Computed values

Q: What does DFT (PBEsol) give for CuCo2Al3 in I4/mmm?
A: The formation energy from the elements is -0.48 eV per atom.

Task: estimate the DFT (PBEsol) result for RuFeNi4 in Pmmm.
Answer: formation energy from the elements 0.02 eV per atom

Task: estimate the HSE06 hybrid DFT result for Au3AgBi2In2 in Cm (remark: doubtful: it includes the strain energy of another functional's geometry).
Answer: formation energy from the elements -0.01 eV per atom

Q: What does PET-OMat-S (machine-learned potential) give for Hf2Ti4AuSb in Pm?
A: The formation energy from the elements is -0.34 eV per atom.

Q: What does HSE06 hybrid DFT give for MgAl2P2 in P63/mmc (remark: doubtful: it includes the strain energy of another functional's geometry)?
A: The formation energy from the elements is -0.55 eV per atom.

Q: What does HSE06 hybrid DFT give for TaNbCo in P4/nbm (remark: doubtful: it includes the strain energy of another functional's geometry)?
A: The formation energy from the elements is -0.01 eV per atom.

Q: What does BEEF-vdW give for MgPd4Zn2Ga in Amm2 (remark: doubtful: it includes the strain energy of another functional's geometry)?
A: The formation energy from the elements is -0.59 eV per atom.

Q: What does SevenNet-0 (machine-learned potential) give for Ta2SnSe4 in Imm2?
A: The formation energy from the elements is -0.69 eV per atom.

Task: estimate the r2SCAN meta-GGA result for Ti4CuAl in P4/mmm.
Answer: formation energy from the elements -0.20 eV per atom

Q: What does r2SCAN meta-GGA give for Ba3Bi2C7 in I4/mmm?
A: The formation energy from the elements is 1.98 eV per atom.

Q: What does r²SCAN+rVV10 give for Ti3NbMn4 in Fmmm?
A: The formation energy from the elements is -0.10 eV per atom.

Q: What does SCAN give for SiO2 in C2/m (remark: doubtful: it includes the strain energy of another functional's geometry)?
A: The formation energy from the elements is -2.91 eV per atom.
Experiment gives SiO2 (phase not stated) a formation enthalpy of -910.7 kJ/mol, or -3.146 eV/atom (298 K).

Q: What does PET-OMat-S (machine-learned potential) give for CaZn5Se2Te4 in P3m1?
A: The formation energy from the elements is -0.64 eV per atom.

Q: What does DFT (PBEsol) give for BaPdP in P63/mmc?
A: The formation energy from the elements is -0.97 eV per atom.

Q: What does MS-B86bl give for TiReAs2 in Pmc21 (remark: doubtful: it includes the strain energy of another functional's geometry)?
A: The formation energy from the elements is -0.44 eV per atom.

Task: estimate the r2SCAN meta-GGA result for SrB2PbO6 in R-3.
Answer: formation energy from the elements -2.37 eV per atom

Task: estimate the r²SCAN+D3(BJ) result for Zr3Pt2S7Se3 in P3m1.
Answer: formation energy from the elements -1.24 eV per atom

Task: estimate the optB88-vdW result for VNi3Se4 in P-42m (remark: doubtful: it includes the strain energy of another functional's geometry).
Answer: formation energy from the elements -0.26 eV per atom

Q: What does DFT (PBEsol) give for Ru3Ni in P4/mmm?
A: The formation energy from the elements is 0.15 eV per atom.

Q: What does PET-OMAD-S (machine-learned potential) give for ZnAl4Sb4Te in R3m?
A: The formation energy from the elements is -0.17 eV per atom.

Q: What does AM05 give for La3B2C2N2 in C2/m?
A: The formation energy from the elements is -0.79 eV per atom.

Q: What does HSE06 hybrid DFT give for AuZn3 in Pmm2 (remark: doubtful: it includes the strain energy of another functional's geometry)?
A: The formation energy from the elements is -0.14 eV per atom.
Measurements on AuZn3 (Pm-3n) find a formation enthalpy of -93.8 kJ/mol (298 K).

Task: estimate the PET-OMat-S (machine-learned potential) result for Sc4SiSe3 in Cmmm.
Answer: formation energy from the elements -1.43 eV per atom

Task: estimate the DFT (PBEsol) result for C15 PuRu2.
Answer: formation energy from the elements -0.19 eV per atom